Simulation summary

Calculations on an O atom (neighbours Ga at 1.88 Å (which has 4 O), Ga at 2.03 Å (5 O), In at 2.22 Å (5 O), In at 2.27 Å (5 O)) in low-density a-InGaZnO4 model with ρ = 4.75 g·cm⁻³ (melt-quench model no. 3, without defects, 1 eV smearing, energy calibration from the experimental ZnO peak position) with r²SCAN with half a core hole (remark: not checked against measurements; a learned potential made the glass) yield an oxygen K-edge photoabsorption cross section at peak 1 of 5 of 0.85 Mb, an O K-edge absorption cross section at the 2nd of 5 peaks of 1.00 Mb, an oxygen K-edge X-ray absorption cross section at peak 3 of 5 of 1.02 Mb, a cross section at the 4th of 5 maxima in the O K-edge XANES of 0.90 Mb and a cross section at the 5th of 5 maxima in the O K-edge XANES of 0.56 Mb.

Calculations on Na_{Al} in cubic AlP (q = -2, defect density 1×10²⁰ cm⁻³, without phonon-carrier scattering) with r²SCAN + T-matrix and Boltzmann transport (remark: this method missed its lab check on dopants that give free carriers) yield a mean phonon-defect scattering rate at 1 THz (mass perturbation only) of 0.00073 ns⁻¹, a mean phonon-defect scattering rate at 1.5 THz (mass perturbation only) of 0.0040 ns⁻¹, a mean phonon-defect scattering rate at 2 THz (mass perturbation only) of 0.015 ns⁻¹, a mean phonon-defect scattering rate at 3 THz (mass perturbation only) of 0.12 ns⁻¹, a mean phonon-defect scattering rate at 4 THz (mass perturbation only) of 0.69 ns⁻¹ and a mean phonon-defect scattering rate at 6 THz (mass perturbation only) of 1.6 ns⁻¹.

With r2SCAN, we obtain for zinc at the coincidence-lattice interface of copper (111) with the nitrogen-terminated (111) face of TiN (0.66 nm² of interface per solute atom, surface cell ratio 4:3, relative rotation 30°, residual TiN strain -2.4% / -2.4%) (remark: not checked against measurements; an idealized interface, with no sites tried inside the TiN) a free-surface segregation energy, solute on the TiN fracture surface, referenced to a substitutional site in bulk copper (negative if bound) of -0.42 eV.

With r²SCAN + spin-orbit coupling, we obtain for L12 NbRh3 (remark: not checked against measurements) a total Fermi surface area, summed over both spins of 32.1 Å⁻², a ⟨vF⟩ of 6.36 ×10⁵ m/s and a N(EF) of 0.500 states/(eV atom).

With r²SCAN+rVV10 + harmonic transition-state theory on rescaled r²SCAN geometries and vibrations, we obtain for migration of the S interstitial in TiAl (P4/mmm) (slowest diffusion direction, parallel to the (001) plane) (remark: not checked against measurements; run without spin, though r2SCAN would give the crystal moments; most of the impurity would be trapped at vacancies, so a measured diffusivity would be lower) a log10 of the diffusion coefficient in m²/s at 100 °C of -32.5, a log10 of the diffusion coefficient in m²/s at 400 °C of -20.5, a log10 of the diffusion coefficient in m²/s at 800 °C of -14.9, an Arrhenius activation energy Ea of diffusion at 400 °C of 2.01 eV and a log10 of the diffusion pre-exponential factor D0 (m²/s) at 400 °C of -5.5.

Calculations on the (Al_{Si}–S_{Si}) defect complex in diamond cubic Si (Fd-3m) (charge 0, spin 1/2, about Cs symmetry, nucleus: Si with 4 Si at 2.35 to 2.36 Å, 5.77 Å from the atom with the most spin, mean of 2 alike) with DD-PBE0 on HSE06 geometries yield a N↑ − N↓ in the atom's Voronoi cell of 0.017 electrons.

With DD-r²SCAN, we obtain for C on O's site next to interstitial H in HfZrO4 (Pc) (an ordered alloy, in its lowest form at each charge) (remark: not checked against measurements) a minimum principal component of the elastic dipole tensor, charge state -1, Fermi level at the valence band maximum (positive for expansion) of 6.4 eV, a middle principal elastic dipole moment at charge -1, Fermi level at VBM (sign convention: positive expands the crystal) of 10.9 eV and a P_max(q = -1, EF = E_VBM), largest eigenvalue of the elastic dipole tensor (positive = expansion) of 14.3 eV.

Calculations on a freestanding (010)-oriented monoclinic ZrO2 (P21/c) thin film with a thickness of 6 cation layers (double-sided NH3 adsorption, 1 per side per 27 Å² cell) with one-shot HSE06 on r²SCAN+rVV10 orbitals and geometries (remark: not checked against measurements; sensitive to the arrangement of H) yield a change in ionization potential relative to the bare film (from the bulk VBM, averaged over both surfaces) of -1.42 eV.

With r²SCAN+rVV10//rev-vdW-DF2, we obtain for an overlayer of NO species on the ScSi(010) slab terminated by both Sc and Si atoms (bulk axes c < a < b) (surface cell area 1.16 nm²) (remark: not checked against measurements; the surface itself rearranges; at best metastable in rev-vdW-DF2; the program warned about an electronic state; may be far too high, as forms that rebuild the surface were set aside) an average chemisorption or physisorption energy per adsorbate at 8.6 per nm², negative if bound of -3.43 eV.

Calculations on an R-type WSe2 homobilayer midway between the AbA BcB and AbA CaC registries (biaxially strained by -4%, stacking written from the bottom layer up, anion sites capitalized) with LDA (remark: not checked against measurements) yield a ΔE_tot w.r.t. AbA BcB stacking of 14.90 meV per unit cell and a vertical distance between the nearest atomic planes of adjacent layers of 3.290 angstrom.

Calculations on the intermediate minimum on the reaction profile for Si–N scission by HF2⁻ in the water-solvated SiCN model cluster Si(CH3)(OH)2-NHSiH3 (3 further explicit waters, etchant at 1 mol/L, associative path; at this point: adduct) with ωB97M-V/SMD//B3LYP-D4 yield a Wiberg bond order between the central Si and the leaving N of 0.30, an IAO net charge q(Si) of the central atom of 1.81 e, an IAO partial charge of the leaving nitrogen atom of -0.96 e and a Wiberg bond order of the new Si–F bond of 0.52.

Calculations on CHCC(C)CHCHC* + O* → CCHCHC(C)CC* + OH* on Ir(211) with rev-vdW-DF2 (remark: this method missed its lab check) yield an activation barrier with respect to the separately adsorbed reactants of 1.63 eV.